DFT results

[r2SCAN] Zr₂PdPt in Amm2, orthorhombic: field gradient Vzz (Pt) = 28.4 ×10²¹ V/m², field gradient's asymmetry (Pt) = 0.38
[r2SCAN + SOC] YAgO2 in P63/mmc, electrons: Seebeck coefficient at 900 K (doping 1e+21 per cm³) = -78 μV/K
[r2SCAN] Zr₄IrGa in P4/mcc, tetragonal, recoil-free γ-ray resonance absorption by iridium-193: quadrupole splitting (Ir) = -4.11 mm/s, field gradient Vzz (Ir) = -26.6 ×10²¹ V/m², field gradient's asymmetry (Ir) = 0.00
[r2SCAN] Ca₃YAu₄ in Im3̄m, cubic: field gradient Vzz (Au) = -6.95 ×10²¹ V/m²